At the DFT (r2SCAN) level, an O atom (bonded to 2 In and 2 Zn; 3.95 Å from the defect) at interstitial H (charge +1; as a hydroxyl; nearest metals In at 2.3 Å, Zn at 2.4 Å, Zn at 2.4 Å, Ga at 2.7 Å and In at 2.8 Å) in amorphous InGaZnO4 (cooled at 3 K/ps) (remark: such values missed their lab check; a learned potential made the glass; includes a lasting rearrangement of the glass) shows a ¹⁷O NMR quadrupolar coupling parameter C_Q of -2.17 MHz and a quadrupole asymmetry parameter η of 0.69.